Computed values

Within LDA, MnMgTe₂ (No. 156) (remark: not the ground state; doubtful: the gap is so narrow that the bands may be inverted) is found to have an electron effective mass m* of 3.18 m0.
Within r2SCAN, Al₂CdO₄ (No. 82) (pressurized to 4 GPa) is found to have an electron effective mass m* of 0.38 m0.
LuLaMgO₄ (No. 107) was studied in vdW-DF-C09, where its electron effective mass m* equals 0.57 m0.
YSc2AlN4 (I4/mmm) (+3% uniaxial strain along [100]) was studied in PBEsol (remark: doubtful: the gap is so narrow that the bands may be inverted), where its electron effective mass m* equals 0.24 m0.
Within PBE, AlScYN₃ (No. 12) is found to have an electron effective mass m* of 0.30 m0.
Within r²SCAN+rVV10, Sc2Ge2S5 (P-3m1) is found to have an electron effective mass m* of 0.41 m0.
Within mBJ, Zn₂MgO₃ (No. 44) (pressurized to 10 GPa) is found to have an electron effective mass m* of 0.39 m0.
Sr2HfTiO6 (I4/m) was studied in PBEsol (remark: doubtful), where its electron effective mass m* equals 0.76 m0.